DFT results

1. dissociation of adsorbed CH3C(O)CHC(CH2)O into CH3CCHC(CH2)O* and O* on Al-terminated θ-CuAl2(001): harmonic transition-state theory on optB88-vdW//rev-vdW-DF2 (remark: the same calculation in rev-vdW-DF2 missed its lab check on barriers) log10 of the forward rate constant in s⁻¹ at 200 °C 11.4, log10 of the forward rate constant in s⁻¹ at 300 °C 11.8, log10 of the forward rate constant in s⁻¹ at 400 °C 12.0, log10 of the reverse rate coefficient in s⁻¹ per surface site at 300 °C, for unit coverages of the reacting species 0.8
2. Al(N(CH3)2)2I* decomposition to Al(N(CH3)2)I* and N(CH3)2* on the Al-terminated (110) surface of Al3Ta: harmonic transition-state theory on r2SCAN+rVV10//rev-vdW-DF2 (remark: the same calculation in rev-vdW-DF2 missed its lab check on barriers) log10 of the forward rate constant in s⁻¹ at 200 °C 2.5, log10 of the forward rate constant in s⁻¹ at 300 °C 4.4, log10 of the forward rate constant in s⁻¹ at 400 °C 5.7, log10 of the reverse rate coefficient in s⁻¹ per surface site at 300 °C, for unit coverages of the reacting species 6.7, log10 of the reaction probability per gas-surface collision at 300 °C 0.0
3. the reaction CFO* → CO* + F* on Rh(111): harmonic transition-state theory on RPBE//rev-vdW-DF2 (remark: the saddle is mainly another motion than the bond's breaking) log10 of the forward rate constant in s⁻¹ at 200 °C 11.9, log10 of the forward rate constant in s⁻¹ at 300 °C 12.1, log10 of the forward rate constant in s⁻¹ at 400 °C 12.3, log10 of the reverse rate coefficient in s⁻¹ per surface site at 300 °C, for unit coverages of the reacting species 4.9
4. surface reaction CH3CCHCCH2_ads → CH3CCHCCH_ads + H_ads on NiSi(111), Ni/Si termination: harmonic transition-state theory on r2SCAN+rVV10//rev-vdW-DF2 (remark: the same calculation in rev-vdW-DF2 missed its lab check on barriers) log10 of the forward rate constant in s⁻¹ at 200 °C 4.1, log10 of the forward rate constant in s⁻¹ at 300 °C 5.8, log10 of the forward rate constant in s⁻¹ at 400 °C 7.0, log10 of the reverse rate coefficient in s⁻¹ per surface site at 300 °C, for unit coverages of the reacting species 1.4
5. reaction Mo(C6H6)2* → Mo(cyclo[CCHCHCHCHCH])(C6H6)* + H* on Mo(110) precovered with 9.1 NH per nm², 1.75 nm² cell: harmonic transition-state theory on optB88-vdW//rev-vdW-DF2 (remark: the same calculation in rev-vdW-DF2 missed its lab check on clean surfaces' barriers; the layer rearranges into a higher form than its reference, and a lower one may exist; the barrier may be too high, as the path starts above the reactants' lowest state; may be too fast, as any rise to the separated fragments isn't counted) log10 of the forward rate constant in s⁻¹ at 200 °C 6.0, log10 of the forward rate constant in s⁻¹ at 300 °C 7.2, log10 of the forward rate constant in s⁻¹ at 400 °C 8.1
6. H abstraction from adsorbed BH2OC(CH3)(CHC(CH3)(O)), giving BHOC(CH3)(CHC(CH3)(O))* + H*, on Ir(111): harmonic transition-state theory on optB88-vdW//rev-vdW-DF2 (remark: the same calculation in rev-vdW-DF2 missed its lab check on barriers; the barrier may be far too high, as the path may not begin at the reactant's lowest pose; an earlier saddle may be higher) log10 of the forward rate constant in s⁻¹ at 200 °C 10.0, log10 of the forward rate constant in s⁻¹ at 300 °C 10.5, log10 of the forward rate constant in s⁻¹ at 400 °C 10.9, log10 of the reverse rate coefficient in s⁻¹ per surface site at 300 °C, for unit coverages of the reacting species 8.8, log10 of the reaction probability per gas-surface collision at 300 °C 0.0
7. splitting of surface-bound WO into adsorbed tungsten and oxygen atoms on W(110): harmonic transition-state theory on optB88-vdW//rev-vdW-DF2 (remark: the same calculation in rev-vdW-DF2 missed its lab check on barriers) log10 of the forward rate constant in s⁻¹ at 200 °C 4.2, log10 of the forward rate constant in s⁻¹ at 300 °C 5.7, log10 of the forward rate constant in s⁻¹ at 400 °C 6.7, log10 of the reverse rate coefficient in s⁻¹ per surface site at 300 °C, for unit coverages of the reacting species 1.0
8. reaction Ni(iPr-amd)* + H* → Ni* + HiPr-amd* on Al/Ni-terminated NiAl(110), HiPr-amd: N,N'-diisopropylacetamidine, iPr-amd: N,N'-diisopropylacetamidinate: harmonic transition-state theory on rev-vdW-DF2 (remark: this method missed its lab check on barriers; the saddle is only one stage's, and another may be higher; a much lower path may exist; DFT didn't follow the whole path) log10 of the forward rate constant in site⁻¹ s⁻¹ at 200 °C and unit coverages -1.8, log10 of the forward rate constant in site⁻¹ s⁻¹ at 300 °C and unit coverages 0.8, log10 of the forward rate constant in site⁻¹ s⁻¹ at 400 °C and unit coverages 2.7, log10 of the reverse rate coefficient in s⁻¹ per surface site at 300 °C, for unit coverages of the reacting species 5.6
9. cyclo[CH(SiH)CHCHCHCH](a) → cyclo[CH(Si)CHCHCHCH](a) + H(a) step on a Mo3Si(110) slab with Si termination: harmonic transition-state theory on r2SCAN+rVV10//rev-vdW-DF2 (remark: the same calculation in rev-vdW-DF2 missed its lab check on barriers) log10 of the forward rate constant in s⁻¹ at 200 °C 10.8, log10 of the forward rate constant in s⁻¹ at 300 °C 11.2, log10 of the forward rate constant in s⁻¹ at 400 °C 11.6
10. cyclo[C(C(C)(CH2))CHCHCCHCH]* → cyclo[C(C(C)(CH))CHCHCCHCH]* + H* on Ru(10-11): harmonic transition-state theory on optB88-vdW//rev-vdW-DF2 (remark: the same calculation in rev-vdW-DF2 missed its lab check on barriers) log10 of the forward rate constant in s⁻¹ at 200 °C 5.2, log10 of the forward rate constant in s⁻¹ at 300 °C 6.6, log10 of the forward rate constant in s⁻¹ at 400 °C 7.6, log10 of the reverse rate coefficient in s⁻¹ per surface site at 300 °C, for unit coverages of the reacting species 6.0
11. the reaction CH2OH* → CH2* + OH* on Si-terminated Mo5Si3(110): harmonic transition-state theory on RPBE//rev-vdW-DF2 log10 of the forward rate constant in s⁻¹ at 200 °C 8.1, log10 of the forward rate constant in s⁻¹ at 300 °C 8.9, log10 of the forward rate constant in s⁻¹ at 400 °C 9.5, log10 of the reverse rate coefficient in s⁻¹ per surface site at 300 °C, for unit coverages of the reacting species -3.5
12. CH2OH* dissociation to HCHO* + H* at the (0001) surface of cobalt: harmonic transition-state theory on RPBE//rev-vdW-DF2 log10 of the forward rate constant in s⁻¹ at 200 °C 7.3, log10 of the forward rate constant in s⁻¹ at 300 °C 8.3, log10 of the forward rate constant in s⁻¹ at 400 °C 9.1, log10 of the reverse rate coefficient in s⁻¹ per surface site at 300 °C, for unit coverages of the reacting species 4.4
13. *Ru(C2H5)F4 → *Ru(C2H4)F4 + *H on RuAl(100) (Al-terminated): harmonic transition-state theory on r2SCAN+rVV10//rev-vdW-DF2 (remark: the same calculation in rev-vdW-DF2 missed its lab check on barriers) log10 of the forward rate constant in s⁻¹ at 200 °C -10.8, log10 of the forward rate constant in s⁻¹ at 300 °C -6.9, log10 of the forward rate constant in s⁻¹ at 400 °C -4.1, log10 of the reverse rate coefficient in s⁻¹ per surface site at 300 °C, for unit coverages of the reacting species -7.0
14. reaction Al(CH3)* → Al* + CH3* on Al-terminated Al3Ti(110): harmonic transition-state theory on optB88-vdW//rev-vdW-DF2 (remark: the same calculation in rev-vdW-DF2 missed its lab check on barriers) log10 of the forward rate constant in s⁻¹ at 200 °C 0.7, log10 of the forward rate constant in s⁻¹ at 300 °C 2.7, log10 of the forward rate constant in s⁻¹ at 400 °C 4.1, log10 of the reverse rate coefficient in s⁻¹ per surface site at 300 °C, for unit coverages of the reacting species 7.2
15. the reaction CH3CHCHCCH* → CH3CCHCCH* + H* on Al/Ir-terminated IrAl(110): harmonic transition-state theory on optB88-vdW//rev-vdW-DF2 (remark: the same calculation in rev-vdW-DF2 missed its lab check on barriers) log10 of the forward rate constant in s⁻¹ at 200 °C 6.3, log10 of the forward rate constant in s⁻¹ at 300 °C 7.6, log10 of the forward rate constant in s⁻¹ at 400 °C 8.5, log10 of the reverse rate coefficient in s⁻¹ per surface site at 300 °C, for unit coverages of the reacting species 4.6, log10 of the reaction probability per gas-surface collision at 300 °C 0.0
16. CH3C* → CH2C* + H* on Ru/Si-terminated RuSi(110) with the CsCl structure: harmonic transition-state theory on RPBE//rev-vdW-DF2 log10 of the forward rate constant in s⁻¹ at 200 °C 7.2, log10 of the forward rate constant in s⁻¹ at 300 °C 8.2, log10 of the forward rate constant in s⁻¹ at 400 °C 8.8, log10 of the reverse rate coefficient in s⁻¹ per surface site at 300 °C, for unit coverages of the reacting species 9.1